ωB97M-V//ωB97X-D3(BJ) gives H⁺ fragment ion production via e⁻ + ZrH₃ → ZrH₂ + H⁺ + 2e⁻ in the gas phase (remark: not checked against measurements) a thermodynamic threshold energy at 0 K of 16.57 eV.
rev-vdW-DF2 gives the reaction SiF3N(CH3)2* → N(CH3)2* + SiF3* on Si-terminated Mo3Si(110) (remark: DFT didn't follow the whole path) a r(N···Si) of the scissile bond in the transition structure of 1.87 Å, an imaginary frequency of the transition state (magnitude, rigid slab) of 70 cm^-1, a net Bader charge of the adsorbate at the transition state of -0.45 e and a change in forward activation energy on including zero-point energy of -0.01 eV.
RPBE//rev-vdW-DF2 gives the reaction Ni(CH2CHCH2)(Cp)* + H* → Ni(Cp)* + CH3CHCH2* on Ni/Si-terminated NiSi(111) (remark: the barrier may be far too high, as the path may not begin at the reactant's lowest pose; only an estimate, as no saddle converged) a barrier height from the separately adsorbed reactants of 1.38 eV.
ωB97M-V/SMD//B3LYP-D4 with no outer waters gives the complexation equilibrium [Ni(H₂O)₆]²⁺ + H₂NSO₃⁻ ⇌ [Ni(H₂NSO₃)(H₂O)₅]⁺ + H₂O in water (ligand, in any protonation state: sulfamate) (remark: this method missed its lab check; the method's mean absolute error on like measurements is 8.1 log units; a structure keeps a stray imaginary mode) a log10 of the complex formation constant at 25 °C of 3.7 and a ΔG° of reaction at 25 °C of -20.8 kJ/mol.
r²SCAN + a Boltzmann size-effect model gives Ni₂Ga₃ (P3̄m1, no. 164) ((0001)-oriented single crystal, current direction [112̄0], completely diffuse boundary scattering at the surfaces) (remark: not checked against measurements; its bulk resistivity comes from a calculation that missed its lab check) a resistivity at 295 K for a film thickness of 5 nm of 15.5 μΩ cm, a resistivity at 295 K for a film thickness of 10 nm of 10.9 μΩ cm and a resistivity at 295 K for a film thickness of 20 nm of 8.41 μΩ cm.
PBE0-D3(BJ)/SMD//B3LYP-D4 with 12 explicit outer waters gives the formation of the [AuCl₃(OH)]⁻ anion by H⁺ release from aqueous [AuCl₃(H₂O)] (remark: the same calculation in ωB97M-V/SMD missed its lab check; the method's mean absolute error on like measurements is 2.2 log units) an acidity constant pK_a at 25 °C of 0.2.
r2SCAN gives a Zn atom (bonded to 4 O; 2.48 Å from the defect) at interstitial H (charge +1; as a hydroxyl; nearest metals Zn at 2.4 Å, Zn at 2.5 Å, Zn at 2.7 Å, In at 3.1 Å and Ga at 3.4 Å) in amorphous InGaZnO4 of low density (5.53 g/cm³) (remark: such values missed their lab check; a learned potential made the glass; includes a lasting rearrangement of the glass) a C_Q (e²qQ/h) of ⁶⁷Zn of 17.4 MHz and an electric field gradient asymmetry parameter of 0.35.
HSE06+D3(BJ)//r²SCAN+rVV10 gives Ru_2/MgO(100) (clean surface) (unreacted with the surface) (remark: the same calculation in r2SCAN+rVV10 missed its lab check) an energy of the heaped or upright form less the flat-lying form of 1.16 eV.
r²SCAN+rVV10 gives SiH4 adsorbed on fluorinated hexagonal La2O3(0001), with 15.0 F per nm² (coverage 0.83 per nm², intact) (remark: one of several forms of this termination; the surface is metastable, as it has a lower form) a shortest bond from adsorbate H to surface La of 2.76 Å and a largest change in Si–H bond distance upon adsorption of 0.007 Å.
r²SCAN+rVV10 gives a gain peak (mostly the Si-H stretch of SiH bonded to Ge and two Si) in the infrared difference spectrum (after less before, reacting groups only, field normal to the surface, 20 cm-1 line width) of the step SiH2* → SiH* + H* (bridging neighbouring atoms of two dimers in one row (Si and Ge)) on otherwise clean Si(001)-(2×1) surface (2.4 nm² supercell) (remark: not checked against measurements; this method's intensities are noisy on Si and Ge, and weak ones by twofold or more; the product may have lower forms) a gain in integrated IR intensity per cell, taken as that of one line of matching height of 3.5 km/mol.
scalar-relativistic r²SCAN predicts that an isolated Nb⁰–Cd⁰ atom pair (spin-polarized (unrestricted), lowest state found) has a S² expectation value at an internuclear distance of 0.7 Å of 3.77, a S² expectation value at an internuclear distance of 0.8 Å of 8.76, a S² expectation value at an internuclear distance of 0.9 Å of 3.78, a S² expectation value at an internuclear distance of 1 Å of 3.77, a S² expectation value at an internuclear distance of 1.1 Å of 3.77 and a S² expectation value at an internuclear distance of 1.2 Å of 3.77.
ωB97M-V//ωB97X-D3(BJ) predicts that gaseous RuFCl3 (name: trichlorofluororuthenium) has a Ru 4d AO contribution to the excess-electron MO (optimized anion) of 81 %, a Ru 5s AO contribution to the excess-electron MO (optimized anion) of 10 %, a Cl 3p AO contribution to the excess-electron MO (optimized anion) of 5 % and a r_rms (added-electron orbital, anion at its optimized geometry) of 1.2 Å.
r2SCAN gives a Ga atom (bonded to 4 O; to 5 O without the defect; 2.43 Å from the defect) at interstitial H (charge +1; as a hydroxyl; nearest metals Ga at 2.4 Å, Ga at 2.5 Å, Ga at 2.6 Å, Ga at 2.7 Å and Ga at 3.2 Å) in amorphous form of Ga₂O₃ (remark: such values missed their lab check; a learned potential made the glass) a ⁷¹Ga quadrupole coupling constant (C_Q) of 12.4 MHz and an electric field gradient asymmetry parameter of 0.45.
optB88-vdW//r²SCAN+rVV10 gives the reaction Hf(NEtMe)4 → C12H31HfN4* + H* (by C-H scission; Hf(NEtMe)4 = tetrakis(ethylmethylamido)hafnium) at a full inhibitor layer of (dimethylamino)trimethylsilane (bound by SiMe3(NMe2) → SiC5H14N* + ½ H2; 1.9 per nm²) on bare ruthenium(0001) (1.57 nm² surface unit cell) (remark: not checked against measurements; an unconfirmed saddle; the inhibitors move aside, over an unknown barrier) a saddle-point energy relative to the isolated reactants of -0.10 eV, a ΔE‡ (from the adsorbed state) of 0.78 eV and an inhibitor-induced shift in transition-state energy (inhibited minus uninhibited surface, each at its best site) of 2.52 eV.
r²SCAN+rVV10//rev-vdW-DF2 predicts that the reaction Co(acac)3(g) + 2 SiHCl3(g) + 13/2 H2(g) → CoSi2(s) + 2 CH2CO(g) + 5 C2H4(g) + CO(g) + 6 HCl(g) + 3 H2O(g) (acac: acetylacetonate) (remark: this method missed its lab check, putting depositions too far uphill) has a reaction energy without zero-point or thermal corrections of 10.49 eV, a reaction Gibbs energy at 200 °C with all gaseous species at partial pressures of 1 bar of 4.18 eV, a reaction Gibbs energy at 300 °C with all gaseous species at partial pressures of 1 bar of 2.86 eV and a reaction Gibbs energy at 400 °C with all gaseous species at partial pressures of 1 bar of 1.57 eV.
one-shot HSE06 on r²SCAN+rVV10 orbitals and geometries gives a free-standing ZrO₂ slab (parent phase: antipolar orthorhombic Pbca, orientation: (001), cation layers: 6) (orientation referred to a 10.1 Å × 5.3 Å × 5.1 Å cell, in-plane strain ε_xx = ε_yy = +1.5%, uncovered faces) (remark: not checked against measurements; the k-mesh can miss a band edge) a mean ionization potential (IP) of the top and bottom surfaces of 8.81 eV, an electron affinity averaged over both surfaces of 3.57 eV and a calculated band gap (counting any surface states) of 5.24 eV.
r²SCAN+rVV10 predicts that one Ar atom on unsupported pristine monolayer MoS₂ in the 1H phase (at the penetration transition state) has a calculated electronic bandgap at the Gamma point (periodic sheet, 81 atoms) of 0.72 eV.
PBEsol predicts that P-for-Mo substitution at the (211) twin boundary in C11b MoSi₂ (areal solute density 1/0.85 nm⁻²) (remark: not checked against measurements) has a Rice-Wang change in work of separation per solute atom, solute at its most stable site on either fracture surface (negative if embrittling) of -2.56 eV.
PBEsol gives P incorporated on the Ga sublattice in zinc-blende gallium arsenide (in the q = +2 charge state) an isotropic on-site force constant of P of 10.5 eV/Å².
optB88-vdW//rev-vdW-DF2 predicts that the decomposition of surface-bound SiBr₂CH₃ to surface-bound CH₃ and SiBr₂ on silicon-terminated TaSi₂(101̄2) (remark: the same calculation in rev-vdW-DF2 missed its lab check) has an activation energy (E_a) relative to the adsorbed reactant state of 0.94 eV.
ωB97M-V//ωB97X-D3(BJ) predicts that the gas-phase dissociation SiH2(NEtMe)⁺ → SiH2 + NEtMe⁺ (rearranged) (remark: not checked against measurements) has a ΔE of dissociation at 0 K of 1.89 eV.
r2SCAN predicts that ZnO:Mg (66.7 cat%), layered hexagonal structure with the layers fixed flat (wz (0001) in-plane lattice, ε_∥ = 0%, 1 SQS, Mg₃₂Zn₁₆O₄₈) (remark: not checked against measurements) has an energy difference from the wurtzite film, E − E_film(wurtzite) of 144.3 meV per formula unit.
r²SCAN+rVV10 gives Cu on Zr's site in free-standing monolayer 1T-ZrS2 (remark: a lower bound, as the guest's own compounds aren't counted; not checked against measurements) a formation energy of the neutral defect under Zr-rich conditions, with μ_Cu referenced to fcc Cu of 6.87 eV and a formation energy of the neutral defect under S-rich conditions, with μ_Cu referenced to fcc Cu of 1.68 eV.
LDA gives cation-deficient wurtzite Al₀.₇₅Sc₀.₂₅N with 2.08% of cation sites vacant to compensate Si on 6.25% of cation sites ((0001) layer biaxially strained by +1%, one quasi-random Al₃₂Sc₁₂Si₃N₄₈ structure, one polar domain) (remark: not checked against measurements) an e33 piezoelectric coefficient of 2.82 C/m², an e31 piezoelectric coefficient of -0.61 C/m², an e15 piezoelectric coefficient of -0.23 C/m² and an e31,eff of a substrate-clamped thin film of -2.37 C/m².